First-principles data

alpha-quartz SiO₂ (P3₂21, no. 154), Ir on the Si site (IrSi) | DD-RSH-CAM (remark: spin-orbit coupling matters here, and is left out; less sure for a partly filled d or f shell; the host's gap may be too wide) | charge-state transition level (+/0) referenced to the VBM: 3.90 eV | charge-state transition level (+/0) under the CBM: 7.02 eV | charge-state transition level (0/-) referenced to the VBM: 6.04 eV | charge-state transition level (0/-) under the CBM: 4.88 eV | charge-state transition level (-/2-) referenced to the VBM: 8.70 eV | charge-state transition level (-/2-) under the CBM: 2.22 eV
amorphous InGaZnO4, Zn atom (bonded to 5 O; 3.42 Å from the defect) at interstitial H (charge -1; as H on metal; nearest metals Zn at 1.7 Å, Zn at 1.7 Å, Ga at 2.8 Å, Zn at 3.4 Å and Ga at 3.5 Å) | r2SCAN meta-GGA (remark: not checked against measurements; a learned potential made the glass; usually not the lowest form at this charge; includes a lasting rearrangement of the glass; without the cell's charged background, about 0.2 eV higher per unit of positive charge; with the core hole its sign may differ) | ΔE_B(Zn 1s, initial state) with respect to the pristine-film Zn average: 0.03 eV | Zn 1s binding energy shift in the initial-state approximation, relative to the same atom without the defect: 0.06 eV